Computed values

[HSE06 + a hydrogenic model with r2SCAN's band mass] cubic diindium trioxide, Zn interstitial (Znᵢ) (remark: a lower state may be missing; the host's gap may be too narrow; this method missed its lab check): double donor level (2+/+) above Ev = 2.51 eV, double donor level (2+/+) below Ec = 0.10 eV, donor level (+/0) above Ev = 2.58 eV, donor level (+/0) below Ec = 0.03 eV
[DD-r2SCAN] zincblende zinc monosulfide, pair made of a H interstitial and the S vacancy (Hᵢ–V_S), minimum-energy configuration at every charge state (remark: the pair may not be bound; not checked against measurements): transition level (3+/+) above Ev = 0.45 eV, dε(+3/+1)/dP, referenced to the VBM = -108 meV/GPa, d[EC − ε(+3/+1)]/dP = 169 meV/GPa
[r2SCAN+rVV10 + SOC] interstitial S inside the layer of free-standing monolayer GaS (remark: one charge is never the lowest in HSE06 (negative U); such values missed their lab check): double donor level (2+/+) above Ev = -0.56 eV, double donor level (2+/+) below Ec = 3.36 eV, vacuum-aligned ε(+2/+1) = -7.05 eV, donor level (+/0) above Ev = -0.26 eV, donor level (+/0) below Ec = 3.06 eV, vacuum-aligned ε(+1/0) = -6.75 eV
[r2SCAN+rVV10 + SOC] vacancy of S beside a vacancy of S across the layer in free-standing monolayer SnS (puckered) (remark: an unsure charge correction; such values missed their lab check): double donor level (2+/+) above Ev = 0.34 eV, double donor level (2+/+) below Ec = 1.45 eV, vacuum-aligned ε(+2/+1) = -4.62 eV, double acceptor level (-/2-) above Ev = 1.41 eV, double acceptor level (-/2-) below Ec = 0.38 eV, vacuum-aligned ε(-1/-2) = -3.55 eV
[DD-RSH-CAM] 4H-carborundum [P6₃mc], Mg incorporated on the Si sublattice (Mg_Si), substitutional site 2a, coordination number 4 with C ligands, mean bond length at the site 1.88 Å (remark: a lower state may be missing): acceptor level (0/-) above Ev = 0.87 eV, acceptor level (0/-) below Ec = 2.46 eV, double acceptor level (-/2-) above Ev = 1.37 eV, double acceptor level (-/2-) below Ec = 1.96 eV
[dielectric-dependent range-separated hybrid r2SCAN] vanadium on Hf's site in free-standing monolayer 1T-HfS2 (remark: one charge is never the lowest in HSE06 (negative U); such values missed their lab check): double donor level (2+/+) above Ev = 0.55 eV, double donor level (2+/+) below Ec = 2.50 eV, vacuum-aligned ε(+2/+1) = -6.94 eV
[HISS] monoclinic HfO2 [P21/c], Ag on Hf's site, net spin 0 μB at charge +1 and 1 μB at charge 0 (remark: one charge is never the lowest (negative U); this method missed its lab check): donor level (+/0) above Ev = 1.98 eV, donor level (+/0) below Ec = 4.60 eV
[r2SCAN+rVV10] Re on W's site in free-standing monolayer WSi2N4 (remark: depends on the cell's size; such values missed their lab check): donor level (+/0) above Ev = 1.64 eV, donor level (+/0) below Ec = 0.60 eV, vacuum-aligned ε(+1/0) = -3.58 eV
[DFT-r2SCAN] O interstitial in 1:2:1 (In:Ga:Zn) amorphous In-Ga-Zn oxide, at a site where it rests at charge 0 as a peroxide ion, with O bonded to In at 2.14 Å, In at 2.20 Å, and O bonded to Zn at 2.01 Å, Zn at 2.21 Å, In at 2.25 Å (remark: a learned potential made the glass; not checked against measurements, and a related check on crystals missed; one site in one model): transition level (0/2-) above Ev = 0.93 eV
[DD-r2SCAN] HfSiO4 [I41/amd], Bi on Hf's site, in its lowest form at each charge (remark: not checked against measurements): acceptor level (0/-) above Ev = 2.86 eV, dε(0/-1)/dP, referenced to the VBM = 43 meV/GPa, d[EC − ε(0/-1)]/dP = -19 meV/GPa
[DD-PBE0 on r2SCAN geometries] extra aluminum atom in phosphosilicate glass with a 1:8 P-to-Si ratio, average of the lowest-energy sites of the cells (remark: not checked against measurements; the glass is a bond-switching model; charge or spin leaves the guest in some cells): donor level (+/0) above Ev = 5.93 eV
[rev-vdW-DF2] Nb substituting for Mo in free-standing monolayer MoSi₂N₄ (remark: such values missed their lab check): acceptor level (0/-) above Ev = 0.44 eV, acceptor level (0/-) below Ec = 1.32 eV, vacuum-aligned ε(0/-1) = -5.14 eV